First-principles data

Crystal & Space group & Case & Theory & Remark & Result \\
\hline
the gas-phase dissociation Mg(NH2)(OiPr) → Mg(OiPr) + NH2 & - & - & CCSD(T)//ωB97X-D3(BJ) & not checked against measurements & bond dissociation energy D_0 3.57 eV \\
single C atom inserted into amorphous Ta36Si14N50 & - & in one cell, at the highest saddle of the easiest endless path, with nearby atoms N 1.42, Si 1.83, Ta 2.10, Ta 2.11, Ta 2.26 Å away, without zero-point energy & PBEsol on rescaled r2SCAN geometries & not checked against measurements; for H in metallic glasses such barriers are mostly above the measured ones; a learned potential made the glass & activation energy of permeation (per atom, from diamond) 2.81 eV \\
gas-phase reaction [Ag(NMe2)]2 → 2 Ag(NMe2) & - & - & ωB97M(2)//PBE0-D3(BJ) & not checked against measurements & ΔH_diss(298 K) 208.0 kJ mol⁻¹ \\
non-crystalline InGaZnO4 formed by cooling at 3 kelvin per picosecond & - & O atom (bonded to 3 In and 1 Zn at 1.89 to 2.29 Å), defect-free, melt-quenched sample 7 & LAK on r2SCAN geometries & such values missed their lab check; a learned potential made the glass & ¹⁷O quadrupolar coupling constant C_Q 1.05 MHz \\
CaMgPb & #62 & DFT-r2SCAN optimised structure, b0 < a0 < c0 & PBEsol & its Fermi surface is small, so slight doping could change this greatly & ρ₀λ product along a (constant mean free path approximation) 214 ×10⁻¹⁶ Ω m²; ρ₀λ product along b (constant mean free path approximation) 152 ×10⁻¹⁶ Ω m²; c-axis ρ₀λ figure of merit in the constant-mean-free-path approximation 124 ×10⁻¹⁶ Ω m²; ρλ product (constant mean free path, from the direction-averaged conductivity) 155 ×10⁻¹⁶ Ω m² \\
gas-phase reaction cyclo[C(CH3)CH2CH2CH2CH] → cyclo[C(CH3)CHCH2CHCH] + H2 & - & - & transition-state theory on r2SCAN-D4//PBE0-D3(BJ) with Lindemann falloff & the same calculation in ωB97M-V missed its lab check on main-group rates & lg(k/s⁻¹) at 300 °C in 100 Pa of N2 -7.4 \\
free-standing monolayer 1T-SnSe2 & - & - & dielectric-dependent range-separated hybrid r2SCAN & such values missed their lab check & absolute VBM energy (vacuum level = 0) -7.05 eV \\
reaction SiI* + H* → HI* + Si* on Si-terminated tetragonal MoSi2(112) precovered with 7.3 Si per nm² & - & slab area 1.24 × 10⁻¹⁴ cm² per cell & harmonic transition-state theory on r2SCAN+rVV10//rev-vdW-DF2 & the same calculation in rev-vdW-DF2 missed its lab check on clean surfaces' barriers; the surface itself rearranges; the layer rearranges into a lower form than its reference; an adsorbed state may be short-lived; the search may have missed a lower arrangement of the layer; only an estimate, as no saddle converged & log₁₀(k1/s⁻¹), forward step, per site with θ = 1 for each adsorbed reactant, T = 200 °C -13.4; log₁₀(k1/s⁻¹), forward step, per site with θ = 1 for each adsorbed reactant, T = 300 °C -9.0; log₁₀(k1/s⁻¹), forward step, per site with θ = 1 for each adsorbed reactant, T = 400 °C -5.9 \\